| crystal | symmetry | theory | modulus of the niobium nuclear quadrupole coupling e²Qq/h [MHz] | highest-frequency Nb NQR line [MHz] |
|---|---|---|---|---|
| monoclinic NbMnCa$_2$O$_6$ | P2$_1$/m, #11 | r²SCAN+U | 68.3 | 11.3 |